Calculated properties

With r²SCAN+rVV10, we obtain for Pmmn Ag3Sn(001) on Fm-3m TiN(100), fit 2 a work of separation of 1.09 J/m², a shortest distance across of 2.49 Å and a contact potential of 1.54 eV.
Calculations on a Zn0.1875Cd0.8125S0.0625Se0.9375/AlAs0.5Sb0.5 heterostructure on InP(110) with HSE06 + SOC yield a hole barrier from the first layer into the second of -0.927 eV, a calculated first layer's gap of 1.49 eV and a calculated second layer's gap of 1.52 eV.
Calculations on P6_3mc cadmium sulfide (11-20) with a P-3m1 magnesium iodide (0001) overlayer, fit 3 with r²SCAN+rVV10 with HSE06 band edges yield a valence offset (film less substrate) of -0.132 eV and a conduction offset (film less substrate) of 1.82 eV.
Calculations on Immm Na2PtO2(011) on I4/mmm dysprosium oxytelluride (101) with r²SCAN+rVV10 yield a work of separation of 1.11 J/m², a shortest distance across of 2.16 Å and an interface dipole of -1.00 eV.
With r²SCAN+rVV10 with HSE06 band edges, we obtain for the Fd-3m TiW(110) [bcc (110)]/F-43m ScNiBi(110) interface (remark: this method failed a lab check: a barrier's change between two metals on one substrate) an electron barrier of 0.0963 eV and a hole barrier of 0.108 eV.
Calculations on Ti4N (Cmmm) with r2SCAN meta-GGA yield a smallest cell that fits AlN(0001) within 2% of 226 Å² and a strain at the best simple match to AlN(0001) of 3.0 %.
Calculations on P4_2/nmc hafnium oxide (100) with a P4_2/mnm germanium dioxide (110) overlayer with r²SCAN+rVV10 with HSE06 band edges yield a valence offset (film less substrate) of -0.223 eV and a conduction offset (film less substrate) of -2.78 eV.
Calculations on Y2Ge2O7 (P21/c) with r2SCAN meta-GGA yield a work of adhesion to Ag(001) by r2SCAN of 0.43 J/m², an energy of the interface with Ag(001) by r2SCAN of 1.63 J/m² and a wetting ratio with Ag(001) by r2SCAN of 0.21.
Calculations on Pnnm PtGe2(010) on Fm-3m Rh(110) with r²SCAN+rVV10 yield a work of separation of 3.75 J/m², a shortest distance across of 2.35 Å and a contact potential of 0.0572 eV.
With r²SCAN+rVV10 with HSE06 band edges, we obtain for Cmme Pb2OClF(010) with a Fd-3m germanium(100) overlayer a valence offset (film less substrate) of 2.69 eV and a conduction offset (film less substrate) of 0.0244 eV.
With r²SCAN+rVV10, we obtain for Fm-3m sodium chloride (100) on Fm-3m barium oxide (100), fit 2 a work of separation of 0.273 J/m², a shortest distance across of 2.38 Å and an interface dipole of 0.686 eV.
Calculations on Pbam calcium orthostannate (010) with a F-43m boron phosphide (111)A overlayer, fit 2 with r²SCAN+rVV10 with HSE06 band edges yield a valence offset (film less substrate) of 2.23 eV and a conduction offset (film less substrate) of -0.297 eV.
With r²SCAN+rVV10, we obtain for Pnma TiSi(001) on P42/mnm TiO2(110) (remark: this method failed a lab check: work of separation) a work of separation of 1.47 J/m².
With r²SCAN+rVV10, we obtain for R-3m PtCoO2(0001) on Pm-3m AuZn(110), fit 3 a work of separation of 4.51 J/m², a shortest distance across of 2.47 Å and a contact potential of 0.228 eV.
With HSE06 with r²SCAN's spin-orbit shift, we obtain for an antimony triiodide/tungsten disulfide heterobilayer a calculated lower sheet's gap of 2.04 eV and a calculated upper sheet's gap of 2.42 eV.
Calculations on Im-3m Li(100) on Pm-3n Mo3Ge(100) with r²SCAN+rVV10 yield a work of separation of 2.29 J/m², a shortest distance across of 2.52 Å and a contact potential of -1.03 eV.
Calculations on the Pnma dinickel silicide (100)/Pnma yttrium fluoride (101) interface with r²SCAN+rVV10 with HSE06 band edges (remark: this method failed a lab check: a barrier's change between two metals on one substrate) yield an electron barrier of 3.13 eV and a hole barrier of 7.18 eV.
Calculations on Pm-3m Sr3BiN(110) on F-43m cadmium sulfide (110) with r²SCAN+rVV10 yield a work of separation of 1.24 J/m², a shortest distance across of 2.22 Å and an interface dipole of -3.07 eV.
Calculations on Imm2 copper germanium telluride (010) on P6_3mc cadmium sulfide (11-20) with r²SCAN+rVV10 yield a shortest distance across of 2.26 Å and an interface dipole of -0.387 eV.
With r²SCAN+rVV10 with HSE06 band edges, we obtain for HfSeS on ZrS2 (remark: this method failed a lab check: barrier for holes) a hole barrier from the lower sheet into the upper of -0.847 eV.
Calculations on a film of Sr3Ta on amorphous alumina with r2SCAN meta-GGA (remark: a learned potential made the glass; this method failed a lab check: effective work function on HfO₂) yield an effective work function of 3.40 eV.
With r²SCAN+rVV10, we obtain for Im-3m potassium(100) on Cm AlGa3N4(010) [wurtzite (11-20)] a shortest distance across of 2.58 Å and an interface dipole of -1.80 eV.
With r²SCAN+rVV10 with HSE06 band edges, we obtain for P3_221 silica(10-10) with an I4_1/amd SrCu2O2(100) overlayer a valence offset (film less substrate) of 3.06 eV.
Calculations on the P4/nmm zirconium monosulfide (001)/P6_3/mmc gallium(II) sulfide (0001) interface with r²SCAN+rVV10 with HSE06 band edges (remark: this method failed a lab check: a barrier's change between two metals on one substrate) yield an electron barrier of 0.160 eV and a hole barrier of 2.12 eV.